crystal & space group & case & theory & remark & result \\
\hline
Sn3GeSi2 & P3m1 & +1% biaxial strain in the (10-10) plane, other dimensions held & PBE & - & strain-induced change in total energy 1.834 meV atom⁻¹; average in-plane stress (tensile positive) 1.200 GPa \\
cubic double perovskite Ba$_2$BiTaO$_6$ & - & uniaxial [111] strain of +1% & AM05 & - & strain-induced change in total energy 0.423 meV atom⁻¹; uniaxial stress (+ tensile, − compressive) 0.888 GPa \\
cubic SrTiO$_3$ & - & uniaxial [110] strain of +0.8% & LDA & - & strain-induced change in total energy 0.701 meV atom⁻¹; uniaxial stress (+ tensile, − compressive) 2.478 GPa \\
cotunnite HfO$_2$ & - & -1% equibiaxial strain in (010) & LDA & - & strain-induced change in total energy 3.239 meV atom⁻¹; average in-plane stress (tensile positive) -5.526 GPa \\
orthorhombic PdNiSn$_2$ & No. 26 & uniaxial ε_[010] = +3%, ε$_⊥$ = 0 & PBEsol & doubtful & strain-induced change in total energy 5.500 meV atom⁻¹ \\
orthorhombic ordered Mg$_{0.5}$Zn$_{0.5}$Sn$_2$O$_5$ & No. 38 & -1% equibiaxial strain in (001) & PBEsol & - & strain-induced change in total energy 2.348 meV atom⁻¹; average in-plane stress (tensile positive) -2.623 GPa \\
orthorhombic ordered PtGe$_{0.5}$Si$_{0.5}$ & No. 26 & +1.5% equibiaxial strain in (001) & MACE-MPA-0 (machine-learned potential) & - & strain-induced change in total energy 4.709 meV atom⁻¹; average in-plane stress (tensile positive) 3.078 GPa \\
half-Heusler LiZnP & - & uniaxial [001] strain of +0.5% & LDA & - & strain-induced change in total energy 0.137 meV atom⁻¹; uniaxial stress (+ tensile, − compressive) 0.601 GPa \\
monoclinic Ti$_4$Fe$_2$O & No. 12 & +1% equibiaxial strain in (001) & PET-OMAD-S (machine-learned potential) & - & strain-induced change in total energy 2.080 meV atom⁻¹; average in-plane stress (tensile positive) 2.781 GPa \\
PdSn & Pnma & +2% biaxial strain in the (100) plane & r2SCAN & doubtful & strain-induced change in total energy 4.356 meV atom⁻¹ \\
tetragonal Pb$_2$TiSnO$_6$ & No. 107 & -1.5% equibiaxial strain in (001) & MACE-MPA-0 (machine-learned potential) & doubtful: it relaxed to a cell whose proportions differ from the given one's by over 8% & strain-induced change in total energy -8.363 meV atom⁻¹; average in-plane stress (tensile positive) 4.242 GPa \\
monoclinic ordered Hf$_{0.5}$Ti$_{0.5}$N & No. 12 & +1.5% equibiaxial strain in (100) & MACE-MPA-0 (machine-learned potential) & - & strain-induced change in total energy 6.300 meV atom⁻¹; average in-plane stress (tensile positive) 6.251 GPa \\
rhombohedral K$_4$ZnP$_2$ & No. 166 & -0.5% equibiaxial strain in (0001) & CHGNet 0.3.0 (machine-learned potential) & - & strain-induced change in total energy 0.142 meV atom⁻¹; average in-plane stress (tensile positive) -0.145 GPa \\
trigonal HfZrTiN$_3$ & No. 156 & +0.8% equibiaxial strain in (0001) & MACE-MPA-0 (machine-learned potential) & - & strain-induced change in total energy 1.990 meV atom⁻¹; average in-plane stress (tensile positive) 3.527 GPa \\
monoclinic ordered In$_{0.75}$Ga$_{0.25}$N & No. 6 & +1% equibiaxial strain in (001) & PET-OMAD-S (machine-learned potential) & - & strain-induced change in total energy 2.096 meV atom⁻¹; average in-plane stress (tensile positive) 2.314 GPa \\
trigonal ordered Mg$_{0.2}$Zn$_{0.8}$O & No. 156 & +1% equibiaxial strain in (0001) & MACE-MPA-0 (machine-learned potential) & - & strain-induced change in total energy 1.591 meV atom⁻¹; average in-plane stress (tensile positive) 2.032 GPa \\